At the rev-vdW-DF2 level, SiH3Cl(a) → SiH2Cl(a) + H(a) on Si-terminated NbSi2(10-12) predosed to a coverage of 9.1 Cl atoms/nm² (1.53 nm² of surface per periodic cell) (remark: this method missed its lab check on clean surfaces' barriers; the layer has a lower arrangement that the search missed; the surface itself rearranges; counts from the reactant's rearranged layer; the top may be too high, as its layer is in a higher form than the reactant's; the search may have missed a lower arrangement of the layer; may include a further rebuilding of the surface; the barrier may be far too high, as the top wasn't joined to the reactant; no saddle, as the path falls straight to the products) shows a barrier along the proposed path, relative to the gas-phase reactant of 0.36 eV.
At the r2SCAN+rVV10//rev-vdW-DF2 level, Mo(C6H6)2* → Mo(C6H6)* + C6H6* on Mo(321) precovered with 10.8 H atoms/nm² (1.67 nm² of surface per periodic cell) (remark: the same calculation in rev-vdW-DF2 missed its lab check on clean surfaces' barriers; no saddle, and the path may rise further) shows a barrier along the proposed path, relative to the gas-phase reactant of -3.37 eV.